DFT results

crystal	space group	system	method	remark	result
ZrMoSe₃Te	P3m1	under +3% shear between [11̄00] and [0001]	MS2	-	electronic density of states near the Fermi level (within about 0.2 eV) 0.318 states/eV per atom
CaLa₂Zn₃	P4/mmm	-	DFT-HSE06	-	electronic density of states near the Fermi level (within about 0.2 eV) 0.630 states/eV per atom; VRH shear modulus G 26.29 GPa; Hill-averaged Young's modulus 64.76 GPa; c11 66.52 GPa; c12 31.94 GPa; c13 24.00 GPa
LaFeGe₃	I4mm	under biaxial strain of -0.75% in the (001) plane	DFT-HSE06	-	electronic density of states near the Fermi level (within about 0.2 eV) 0.322 states/eV per atom; strain energy 1.336 meV atom⁻¹; half-trace of the in-plane stress tensor (compression negative) -1.566 GPa
Cr7Ir	I4/mmm	-	DFT-PBEsol	doubtful	electronic density of states near the Fermi level (within about 0.2 eV) 1.050 states/eV per atom; spin polarisation near the Fermi level 24.01 %; maximum atom-resolved spin moment 0.596 Bohr magnetons
WCu₂Al	P4mm	-	rSCAN	-	electronic density of states near the Fermi level (within about 0.2 eV) 0.362 states/eV per atom; mean carrier speed at the Fermi energy 5.497 10⁵ m/s
Mg3Rh3Ge	R-3m	-	LDA (VWN)	-	electronic density of states near the Fermi level (within about 0.2 eV) 0.186 states/eV per atom
Hf₂As	I4/mmm	-	PBEsol+SOC	-	electronic density of states near the Fermi level (within about 0.2 eV) 0.697 states/eV per atom; mean carrier speed at the Fermi energy 3.634 10⁵ m/s
MgAuGa	F-43m	-	DFT-PBEsol	-	electronic density of states near the Fermi level (within about 0.2 eV) 0.385 states/eV per atom; mean carrier speed at the Fermi energy 10.36 10⁵ m/s
ZrNi₂Si₂	I4/mmm	-	DFT (LDA)	-	electronic density of states near the Fermi level (within about 0.2 eV) 0.562 states/eV per atom
ZrPd2Ga	Fm-3m	-	DFT (LDA)	-	electronic density of states near the Fermi level (within about 0.2 eV) 0.660 states/eV per atom; mean carrier speed at the Fermi energy 3.857 10⁵ m/s
MoIrSi	Imma	-	DFT-r2SCAN	-	electronic density of states near the Fermi level (within about 0.2 eV) 0.516 states/eV per atom; intraband plasma frequency ωp (isotropic average) 4.379 eV; ⟨ρλ⟩ (orientational average) 12.09 10⁻¹⁶ Ω m²
Nb₂Mo₄IrAl	Pm	-	TPSS	-	electronic density of states near the Fermi level (within about 0.2 eV) 1.146 states/eV per atom
Ti₂Li	I4/mmm	-	HISS	-	electronic density of states near the Fermi level (within about 0.2 eV) 0.319 states/eV per atom; mean carrier speed at the Fermi energy 4.803 10⁵ m/s
La2Pd2O3N	Fmmm	on the lattice of La2Ni2O3N	DFT-PBEsol	-	electronic density of states near the Fermi level (within about 0.2 eV) 0.212 states/eV per atom
Mg₂ScCu₃	P4/mmm	-	DFT-HSE06	-	electronic density of states near the Fermi level (within about 0.2 eV) 0.332 states/eV per atom
LaCuAl₆	P4/mmm	-	DFT (LDA)	-	electronic density of states near the Fermi level (within about 0.2 eV) 0.270 states/eV per atom
Fe₃CoB₂	Fmm2	-	DFT-r2SCAN	-	electronic density of states near the Fermi level (within about 0.2 eV) 0.519 states/eV per atom; spin polarisation near the Fermi level -60.23 %; maximum atom-resolved spin moment 2.613 Bohr magnetons
MgY₃C	Pm3̄m	ε_[110] = +2%, uniaxial	DFT-HSE06	-	electronic density of states near the Fermi level (within about 0.2 eV) 0.916 states/eV per atom; strain energy 3.518 meV atom⁻¹; tension-positive uniaxial stress 2.167 GPa
CrMn₂Ru	Fm3̄m	-	DFT-PBEsol	doubtful	electronic density of states near the Fermi level (within about 0.2 eV) 0.866 states/eV per atom; mean carrier speed at the Fermi energy 2.213 10⁵ m/s; spin polarisation near the Fermi level 71.38 %; VRH shear modulus G 70.32 GPa; Hill-averaged Young's modulus 185.4 GPa; c11 219.6 GPa
RbNaIn₂Si₂	P4mm	lattice fixed to that of KNaIn₂Si₂	GAM	-	electronic density of states near the Fermi level (within about 0.2 eV) 0.161 states/eV per atom
HfZrNbTe6	P3m1	+1.6% biaxial strain in the (0001) plane	rVV10	-	electronic density of states near the Fermi level (within about 0.2 eV) 0.508 states/eV per atom; strain energy 3.693 meV atom⁻¹; half-trace of the in-plane stress tensor (compression negative) 1.284 GPa
Nb2Pt3	I4/mmm	on the lattice of Hf2Pt3	AM05	-	electronic density of states near the Fermi level (within about 0.2 eV) 1.071 states/eV per atom
IrNiGeSi	Pmc21	-	DFT-PBEsol	-	electronic density of states near the Fermi level (within about 0.2 eV) 0.343 states/eV per atom; VRH shear modulus G 77.34 GPa; Hill-averaged Young's modulus 204.2 GPa; ν (Hill average) 0.320; longitudinal sound speed in the polycrystalline material 5.232 km/s; S-wave velocity of the polycrystalline material 2.692 km/s
ZrAgNi₄	F4̄3m	-	DFT-r2SCAN	-	electronic density of states near the Fermi level (within about 0.2 eV) 0.601 states/eV per atom